DFT results

r2SCAN run on Zr3Ag [Pm-3n], on the lattice of Zr3Zn finished: total EPC strength λ = 0.888, electron MFP at room temperature = 2.176 nm
PBEsol run on SnCu [No. 63] finished: total EPC strength λ = 0.430, electron MFP at room temperature = 12.46 nm
PBEsol run on SrCuZn2In [No. 44], in the SrAgZn2In lattice finished: total EPC strength λ = 0.602, electron MFP at room temperature = 5.971 nm
r2SCAN run on Ir7In [Fm-3m] finished: total EPC strength λ = 0.406, electron MFP at room temperature = 7.412 nm